Calculated properties

compound  system  theory  remark  interaction energy (1 Å apart) [eV]
isolated neutral Re–Ir diatomic system  pair energy minus the sum of the isolated-atom energies, lowest state found  scalar-relativistic ωB97M-V  not checked against measurements  293.8